Simulation summary

Crystal; Case; Functional; Remark; ¹⁷O QCC (C_Q) [MHz]
amorphous InGaZnO4 of low density (4.75 g/cm³); "O atom (bonded to 2 In and 1 Ga; 3.26 Å from the defect) at an O vacancy (charge +2; the missing O was bonded to 3 In and 1 Ga; nearest metals In at 2.4 Å, In at 2.6 Å, Ga at 2.7 Å, In at 3.0 Å and Zn at 3.6 Å)"; HSE06 on r²SCAN geometries; "such values missed their lab check; a learned potential made the glass; the structure isn't a minimum in HSE06; includes a lasting rearrangement of the glass"; 5.95